PuCs2Br5Cl (Cm)
functional: r2SCAN+U
energy above hull: 2 meV/atom
density: 4.58 g/cm³

TlCrP2O8 (R-3)
functional: r2SCAN+U
site moments (Tl): -0.20 μB
site moments (Cr): 1.71 μB

Y3Pt5Cu2 (P4/mbm)
functional: r²SCAN
electrons per atom (filled shells, Y 4d): 2.0
band centre from the Fermi level (filled shells, Y 4d): -3.04 eV
electrons per atom (filled shells, Pt 5d): 9.0
band centre from the Fermi level (filled shells, Pt 5d): -3.39 eV
electrons per atom (filled shells, Cu 3d): 9.7
band centre from the Fermi level (filled shells, Cu 3d): -3.19 eV

GaNi8Sc3 (R3m)
functional: r²SCAN
interband ε2 (0.5 eV): 83
interband ε2 (0.75 eV): 45
interband ε2 (1 eV): 44
interband ε2 (1.25 eV): 44
interband ε2 (1.5 eV): 36
interband ε2 (2 eV): 19

Y2PdGa7 (P4mm)
functional: r²SCAN
interband ε2 (3 eV): 18
interband ε2 (5 eV): 8.2

TiMnPt14 (P4/mmm)
functional: r²SCAN
electrons per atom (filled shells, Ti 3d): 2.7
band centre from the Fermi level (filled shells, Ti 3d): -3.03 eV
electrons per atom (filled shells, Mn 3d): 5.5
band centre from the Fermi level (filled shells, Mn 3d): -2.89 eV
electrons per atom (filled shells, Pt 5d): 8.9
band centre from the Fermi level (filled shells, Pt 5d): -3.48 eV

BaSi2-type BaGe2
functional: r2SCAN shifted to the HSE06 gap
refractive index at 589 nm (along a): 4.34
refractive index at 589 nm (along b): 4.59
refractive index at 589 nm (along c): 4.83

CdAgCsF6 (Imma)
functional: HSE06
calculated least direct gap: 2.69 eV
calculated band gap with spin-orbit coupling: 2.54 eV

PuCu2Br6 (P2_1/c)
functional: r2SCAN+rVV10
magnetic moment: 0.44 μB/atom

RuMo2V3 (P4/mmm)
functional: r²SCAN
interband ε2 (3 eV): 26
interband ε2 (5 eV): 14

Mn12Ho (I-4m2)
functional: r²SCAN
absorption of a small sphere in water (400 to 700 nm): 14 μm²/μm³
absorption of a small sphere in water (700 to 1350 nm): 4.7 μm²/μm³

C10H18O6 (P2_1/c)
functional: r2SCAN+rVV10
hole mass (at 27° from a): 6.4 m_e
hole mass (along b): 8.0 m_e
hole mass (at 8° from [10−1]): 16 m_e

ZrCu2Si (Cmcm)
functional: r²SCAN
states at the Fermi level: 0.33 per eV per atom

Ta2TiHfB4 (Pmm2)
functional: r²SCAN
plasma frequency: 4.09 eV
rms Fermi velocity: 4.15 ×10⁵ m/s
resistivity times mean free path: 13.9 ×10⁻¹⁶ Ω m²
lowest plasma frequency: 2.78 eV
highest plasma frequency: 5.69 eV
resistivity times mean free path along best axis: 7.13 ×10⁻¹⁶ Ω m²

FeZnTl2F6 (Immm)
functional: r2SCAN+U
energy above hull: 0.0 meV/atom
density: 7.47 g/cm³
formation energy with spin-orbit coupling: -2.298 eV/atom

AuRb3ClF (P2_1/m)
functional: r2SCAN+rVV10
volume: 32.2 Å³/atom

RaCo2(AsO4)2 (R-3)
functional: r2SCAN+U
mean Bader charge (Ra): 1.73 e
mean Bader charge (Co): 1.45 e
mean Bader charge (As): 2.77 e
mean Bader charge (O): -1.27 e

Cu4AgAu3 (I4/mmm)
functional: r²SCAN
bulk modulus: 149 GPa

HfCu6Al (Pmm2)
functional: r²SCAN
colour CIELAB (L*): 79
colour CIELAB (a*): 1
colour CIELAB (b*): 3
colour CIELAB (C*): 3

Pb2Y (Cmcm)
functional: r²SCAN
shear modulus: 31.0 GPa
Young's modulus: 78.7 GPa
Poisson ratio: 0.27
density: 9.77 g/cm³
hydrostatic bulk modulus: 55.7 GPa
universal anisotropy index: 0.50

Ta2O5 (C2/m)
functional: r²SCAN
bulk modulus: 215 GPa

PaPb2Cs2S6 (C2/m)
functional: r2SCAN+rVV10
formation energy: -1.24 eV/atom

LuSeO3F (P2_1/c)
functional: r²SCAN
volume: 13.0 Å³/atom

YAlGe (Cmcm)
functional: r²SCAN
mean interband ε2 from 800 to 2500 nm: 24

C13H12N2O2 (P-1)
functional: r2SCAN+rVV10
energy above hull: 296 meV/atom
cohesive energy: 5.00 eV/atom
density: 1.44 g/cm³

SnY2Cl8 (C2/m)
functional: r2SCAN+rVV10
formation energy: -2.24 eV/atom

ScTa2P6O21 (P2_1/c)
functional: HSE06
calculated gap of one spin: 6.07 eV

NaGeS2 (P2/m)
functional: r2SCAN shifted to the HSE06 gap
refractive index at 589 nm (perpendicular to the ab plane): 2.26
refractive index at 589 nm (along a): 2.33
refractive index at 589 nm (along b): 2.40

NbTlLi2S4 (I-42m)
functional: r²SCAN
electron density of states mass: 3.2 m_e
effective density of conduction states at 300 K: 1.4e+20 per cm³
distance to the next conduction band: 0.30 eV
hole mass: 0.71 m_e
hole density of states mass: 2.7 m_e
effective density of valence states at 300 K: 1.1e+20 per cm³

MnFe2P3O12 (C2/c)
functional: r2SCAN+U
formation energy: -2.19 eV/atom

RaCaBr4 (P2/c)
functional: r2SCAN+rVV10
energy above hull: 31 meV/atom
cohesive energy: 4.01 eV/atom
density: 4.47 g/cm³
formation energy with spin-orbit coupling: -2.369 eV/atom

RhTi2Hf (Immm)
functional: r²SCAN
electrons per atom (filled shells, Hf 5d): 3.0
band centre from the Fermi level (filled shells, Hf 5d): -2.31 eV
electrons per atom (filled shells, Ti 3d): 2.9
band centre from the Fermi level (filled shells, Ti 3d): -1.36 eV
electrons per atom (filled shells, Rh 4d): 8.3
band centre from the Fermi level (filled shells, Rh 4d): -3.36 eV